First-principles data

compound & symmetry & case & experimental value & theory & remark & result \\
\hline
trigonal CoOSeZn & P3m1 & at the lattice parameters of CoZnOS & - & DFT (PBEsol) & - & average nearest-neighbour interatomic distance 2.017 Å; Se-site bond length averaged over the 4 nearest neighbours 2.317 Å \\
monoclinic CHf₂N₃V₂ & C2/m & (100)-plane biaxial strain: +3% & - & DFT (r2SCAN) & - & volume 10.9 Å³ per atom \\
monoclinic Al₆Cu₂Mo₂Ta & Cm & (001)-plane biaxial strain: +0.8% & - & DFT (PBE) & - & distance from molybdenum to the furthest atom in its first coordination sphere 2.972 Å; out-of-plane strain normal to (001) -0.782 % \\
monoclinic BaO₆SrTi₂ & Cm & - & - & DFT (PBEsol) & - & volume 12.2 Å³ per atom \\
tetragonal MgSe₄SnZn & I4̄ & - & - & PET-MAD-S 1.6 (machine-learned potential) & without LO-TO splitting & ω_max(Γ) 281 cm^-1 \\
monoclinic O₈SbTaY₂ & Cm & - & - & HSEsol & - & computed band gap 4.82 eV \\
Ba2CrTeO6 & R-3m & - & - & PBE+U & - & E_f -2.47 eV per atom \\
trigonal MoTe₄W & P3̄m1 & - & - & vdW-DF2 & - & E_f -0.01 eV per atom \\
hexagonal Au₂Th & P6/mmm & under an applied pressure of 3 GPa & Au2Th (AlB2 type, P6/mmm) at ambient pressure: a = 4.74, c = 3.402 Å & DFT (PBEsol) & - & a 4.733 Å; cell length c 3.305 Å; theoretical density 16.21 g/cc; average nearest-neighbour interatomic distance 2.886 Å \\
cubic AlFe₂W & Fm3̄m & at the lattice parameters of NbFe₂Al & - & DFT (PBE) & - & density of states within about 0.2 eV of the Fermi energy 0.826 states/eV per atom; ⟨v_F⟩ 1.796 10⁵ m/s; spin polarization near the Fermi level 89.98 %; modulus of rigidity (Hill average) 53.85 GPa; Young's modulus (Voigt–Reuss–Hill average) 149.0 GPa; elastic constant C11 231.0 GPa \\
tetragonal HgMnTe₂ & P4̄m2 & - & - & MACE-MPA-0 (machine-learned potential) & not the ground state & volume 34.8 Å³ per atom \\
monoclinic AlLaNb₂O₈ & C2 & - & - & DFT (LDA) & - & volume 12.4 Å³ per atom \\
orthorhombic La₂O₇TaY & Cmmm & under an applied pressure of 7.5 GPa & - & DFT (PBEsol) & - & distance from yttrium to the furthest atom in its first coordination sphere 2.520 Å; relative change in volume ΔV/V_0 -4.830 % \\
monoclinic Cl₆Na₃Sc & P2₁/c & (001)-plane biaxial strain: -2.4% & - & hybrid DFT (HSE06) & - & computed band gap 5.69 eV \\
cubic NbP & Fm3̄m & - & NbP (tetragonal, I41md): density = 6.5 g/cm³ (298 K) & DFT (PBEsol) & - & theoretical density 6.501 g/cc; average nearest-neighbour interatomic distance 2.510 Å; a 5.021 Å; P-site bond length averaged over the 6 nearest neighbours 2.510 Å \\
alpha-Ga₂O₃ & R3̄c & - & smallest direct gap = 5.32 eV (corundum) & DFT (LDA) & - & computed lowest direct bandgap 2.839 eV \\
Sn3Ge3N8 & R3 & - & - & PBE0@PBE & - & computed band gap 2.49 eV \\
rhombohedral FeHf₂Pt₃ & R3̄m & - & - & DFT (PBE) & - & density of states within about 0.2 eV of the Fermi energy 0.824 states/eV per atom; spin polarization near the Fermi level -54.39 %; maximum spin magnetic moment on a single atom 2.444 μB \\
AlC₂Ti₃ MAX phase & - & (0001)-plane biaxial strain: -1% & - & PET-OMAD-S (machine-learned potential) & - & E_strain 2.871 meV atom⁻¹; avg. in-plane stress (+ = tension) -3.753 GPa \\
rhombohedral AlBi₂FeO₆ & R3 & - & - & PBE0 & - & computed band gap 3.90 eV \\
orthorhombic Al₃As₂BP₂ & Pmm2 & - & - & DFT (PBE) & - & theoretical density 3.203 g/cc; average nearest-neighbour interatomic distance 2.300 Å; a 3.761 Å; length of lattice vector b 3.788 Å; cell length c 11.05 Å; B-site bond length averaged over the 4 nearest neighbours 2.186 Å \\
ZnCdSe2 & P3m1 & +2.4% biaxial strain in the (0001) plane & - & Stillinger-Weber (force field) & - & volume 25.8 Å³ per atom \\
rhombohedral Al₂PSb & R3m & shear strain of +3.6% between the [11̄00] and [112̄0] directions & - & DFT (r2SCAN) & - & m_e* 0.35 mₑ \\
InB2N3 & Amm2 & - & - & DFT (LDA) & doubtful: it includes the strain energy of another functional's geometry & E_f -0.58 eV per atom \\
trigonal AlGaN₂ & P3m1 & (0001)-plane biaxial strain: -1% & - & DFT (PBEsol) & - & frequency of the lowest Γ-point optical mode (negative values denote imaginary frequencies) 178.6 cm^-1 \\
orthorhombic AuCuLa₂Se₄ & Pma2 & (001)-plane biaxial strain: -2.4% & - & DFT (PBEsol) & doubtful: differences from other cells or methods may come from unequal k-meshes, smearings or other settings & hole conductivity effective mass (directional harmonic mean) 0.764 mₑ \\
cubic CuMn₄NiO₈ & F4̄3m & - & - & DFT (PBE) & - & net magnetization 0.78 Bohr magnetons per atom \\
cubic LaZn & Pm3̄m & - & - & PET-OMat-S (machine-learned potential) & - & longitudinal wave speed c_L in a polycrystal 3.247 km s⁻¹; isotropic aggregate V_S 1.665 km s⁻¹; Θ_D (elastic) 186.1 K \\
C49 HfSi₂ & - & - & - & DFT (LDA) & - & density of states within about 0.2 eV of the Fermi energy 0.215 states/eV per atom \\
ZrSSe & - & sheet & - & DFT (PBE) & - & frequency of the lowest Γ-point optical mode (negative values denote imaginary frequencies) 107.6 cm^-1 \\
orthorhombic MoSi₄Ti & Amm2 & (100)-plane biaxial strain: -1.2% & - & DFT (PBEsol) & - & volume 13.8 Å³ per atom \\
hexagonal HfN₄Ta₃ & P6̄m2 & - & - & DFT (PBEsol) & - & theoretical density 15.16 g/cc; average nearest-neighbour interatomic distance 2.194 Å; a 2.979 Å; cell length c 11.08 Å; Ta-site bond length averaged over the 6 nearest neighbours 2.198 Å \\